Calculated properties

Crystal	Symmetry	Case	Functional	Remark	Formation enthalpy [eV]
ThNAt	P4/nmm	neutral H interstitial, 24-atom cell, from the pure elements	r2SCAN+rVV10	doubtful: it includes the strain energy of another functional's geometry	1.94
Mo<sub>3</sub>Ti<sub>3</sub>Ge<sub>2</sub>Si	P31m, #157	neutral Ti on the Ge site (Ti<sub>Ge</sub>), 27-atom supercell, elemental reference states	hybrid DFT (HSE06)	doubtful: it includes the strain energy of another functional's geometry	2.10